Calculated properties

We ran RPBE on 6-atom Bi cluster on clean W2N(001) in the tetragonal β-Mo2N structure type (most favorable adsorption geometry found, cluster unreacted with the surface) (remark: the same calculation in r2SCAN+rVV10 missed its lab check; a larger cell may hold a lower, longer shape; the surface is metastable, as it has a lower form) and found that its island binding energy per atom with respect to well-separated adatoms (> 0 if bound) is -0.47 eV, its adatom detachment energy (one atom, final state an isolated adatom) is -0.35 eV, its mean adsorption energy per atom relative to free atoms (positive = exothermic) is 3.30 eV and its ΔE of fission into supported clusters of size 3 and 3 is 0.47 eV.
When rhodium on the boron site in hexagonal BN is calculated with HSE06, the highest thermodynamically stable charge state is 1 e.
We ran transition-state theory on r2SCAN+rVV10 on the reaction HfCl4 → HfCl4* (between the inhibitors) at a full inhibitor layer of 3-hexyne (bound by hexyne + H* → C6H11*; 2.7 per nm²) on amorphous TiO2 surface bearing 4.1 OH groups per nm² (surface cell area 1.46 nm², p = 10 Pa) (remark: not checked against measurements; a lower path may exist; from a constrained structure, not a true saddle; one patch of a glass that a learned potential made; the top may be a constrained point on the way into the layer; with estimated vibrations) and found that its lg(r_net / s⁻¹) per site, competing pathways excluded, T = 150 °C is -6.7, its lg(r_net / s⁻¹) per site, competing pathways excluded, T = 250 °C is -2.8 and its lg(r_net / s⁻¹) per site, competing pathways excluded, T = 350 °C is -0.6.
When a single gas-phase pair of neutral Sr and Te atoms (lowest-lying state found, unrestricted orbitals) is calculated with scalar-relativistic r2SCAN, the total spin squared ⟨S²⟩ at an interatomic distance of 0.7 Å is 2.00, the total spin squared ⟨S²⟩ at an interatomic distance of 0.8 Å is 2.00, the total spin squared ⟨S²⟩ at an interatomic distance of 0.9 Å is 2.00, the total spin squared ⟨S²⟩ at an interatomic distance of 1 Å is 2.01, the total spin squared ⟨S²⟩ at an interatomic distance of 1.1 Å is 2.01 and the total spin squared ⟨S²⟩ at an interatomic distance of 1.2 Å is 2.01.
When P at the Rh(111)/TaN(0001) coincidence interface with Ta-terminated WC-type TaN (energetically preferred site, 1.00 nm² of interface per solute atom, 16:13 surface cells matched at 13.9°, mismatch strain of 1.5% and 1.5% taken up by TaN) is calculated with r2SCAN (remark: an idealized interface, with no sites tried inside the TaN), the shortest P–Rh interatomic distance involving the solute is 2.35 Å, the shortest P–Ta interatomic distance involving the solute is 2.61 Å, the Bader charge of the P solute is -0.23 e and the volume of the Voronoi polyhedron around the P solute is 12.7 Å^3.
When the gas-phase dissociation Te(NH2)(NEtMe) → Te(NH2) + NEtMe is calculated with r2SCAN-D4//ωB97X-D3(BJ) (remark: not checked against measurements), the energy required to break the bond at T = 0 K is 1.59 eV.
When the gas-phase dissociative electron attachment e⁻ + AlCl2(OSiH3) → AlCl(OSiH3)⁻ + Cl is calculated with PBE0-D3(BJ)//ωB97X-D3(BJ) (remark: not checked against measurements), the thermochemical threshold Eth(0 K) is 2.83 eV.
When iron-doped Hf0.5Zr0.5O2 in the polar Pca2_1 phase, Fe on 18.8% of cation sites with compensating V_O on 4.69% of O sites (mechanically free, single SQS configuration Hf13Zr13Fe6O61, uniform polarization flip, spacer layers turn polar and polar layers turn into spacers) is calculated with r2SCAN+rVV10 (remark: not checked against measurements; includes an atom's hop to another site; an electronic state is unsure), the ΔEsw (switching barrier) is 59.3 meV per formula unit, the E_reversed − E_initial (dopants fixed in place) is 44.6 meV per formula unit and the half the switched polarization along c is 41.6 μC cm⁻².
When a Zn atom (bonded to 3 O at 1.90 to 1.95 Å) in amorphous InGaZnO4 quenched at 270 K/ps (defect-free, melt-quenched sample 4) is calculated with r2SCAN with semicore states (remark: such values missed their lab check; a learned potential made the glass), the ⁶⁷Zn quadrupolar coupling constant C_Q is 52.5 MHz.
We ran HSE06 on wurtzite Zn0.67Mg0.33O in which Li replaces 4.17% of the cations and 2.08% of the O sites are left vacant for charge compensation (0 GPa, Zn30Mg16Li2O47 quasirandom supercell, single configuration) (remark: not checked against measurements) and found that its piezoelectric coupling coefficient kt^2 is 12.4 %.
We ran binary-encounter-Bethe (BEB) theory on Hartree-Fock orbitals with an ωB97M-V threshold on gaseous TiF3(NH3) (name: amminetrifluorotitanium) (remark: not checked against measurements; Hartree-Fock's electronic state may differ from DFT's) and found that its total electron-impact ionization cross section at 50 eV is 6.78 Å², its total electron-impact ionization cross section at 70 eV is 8.00 Å², its total electron-impact ionization cross section at 100 eV is 8.56 Å², its total electron-impact ionization cross section at 200 eV is 7.81 Å², its total electron-impact ionization cross section at 500 eV is 5.14 Å² and its total electron-impact ionization cross section at 1000 eV is 3.27 Å².
When extra O atom at an interstitial site near the amorphous HfO2/amorphous InGaZnO4 interface (0.5 Å into the amorphous HfO2 from interface 1, bonded to 1 O + 1 Zn at charge +2, bonded to 1 Hf + 1 In + 1 Zn at charge -2) is calculated with HSE06 (remark: one site in one model; its depth differs with its charge; this method missed its lab check), the isotropic hyperfine coupling constant A_iso of the 17O nucleus with the most spin density, charge state -1 is -57.0 MHz.